Compound & Space group & Functional & R2SCAN gap with the coupling [eV] & measured \\
\hline
C14H16O2 & P21 & r2SCAN with spin–orbit coupling & 4.10 & - \\
Br8 Ga2 In1 Pa1 & P2/m, #10 & r2SCAN with spin–orbit coupling & 0.65 & - \\
C7H17NaO10 & P21 & r2SCAN with spin–orbit coupling & 5.21 & - \\
RbY(TeO3)2 & Pnma & r2SCAN with spin–orbit coupling & 3.49 & - \\
iron tetraphosphide & C2/c, #15 & r2SCAN with spin–orbit coupling & 1.03 & FeP4 (monoclinic, P21/c): band gap 0.32 eV (300 K, thermal gap, twice the resistivity activation energy, resistivity vs temperature) \\
Tl2PbNb2O7 & C2/m & r2SCAN with spin–orbit coupling & 1.84 & - \\
C4H13GaN2 & P-1 & r2SCAN with spin–orbit coupling & 4.48 & - \\
Cs2 Cu1 K1 Rb2 Sb2 & R-3m, #166 & r2SCAN with spin–orbit coupling & 1.32 & - \\
Ag2UW2O10 & Pnma & r2SCAN with spin–orbit coupling & 1.20 & - \\
C1 Ga4 O4 & Cmc2$_{1}$, #36 & r2SCAN with spin–orbit coupling & 3.25 & - \\
B1 H12 N4 Na1 & Cc, #9 & r2SCAN with spin–orbit coupling & 5.69 & - \\
C8H12O2S & P21 & r2SCAN with spin–orbit coupling & 4.68 & - \\
Cr1 N4 Zn3 & Pmn2$_{1}$, #31 & r2SCAN with spin–orbit coupling & 1.30 & - \\
potassium hexachlorohafnate(IV) & P2$_{1}$/c, #14 & r2SCAN with spin–orbit coupling & 4.59 & - \\
C$_{18}$H$_{16}$N$_{2}$O$_{2}$ & P-1, #2 & r2SCAN with spin–orbit coupling & 2.16 & - \\
hexaborane(10) & Cmc2$_{1}$, #36 & r2SCAN with spin–orbit coupling & 4.02 & - \\
caesium thorate & C2/m, #12 & r2SCAN with spin–orbit coupling & 3.33 & - \\
CaLuCuSeS2 & Cmcm & r2SCAN with spin–orbit coupling & 1.45 & - \\
HgBrF5 & C2/c & r2SCAN with spin–orbit coupling & 2.28 & - \\
Br4 Cl8 K6 Pd3 & Amm2, #38 & r2SCAN with spin–orbit coupling & 1.35 & - \\
Ge1 S4 Sr2 & Pnma, #62 & r2SCAN with spin–orbit coupling & 2.66 & - \\
Cu1 Lu1 Se3 Sr1 & Cmcm, #63 & r2SCAN with spin–orbit coupling & 1.31 & - \\
OsC4O4Cl2 & P42/mnm & r2SCAN with spin–orbit coupling & 2.63 & - \\
C$_{13}$H$_{11}$FeNO & P-1, #2 & r2SCAN with spin–orbit coupling & 2.63 & - \\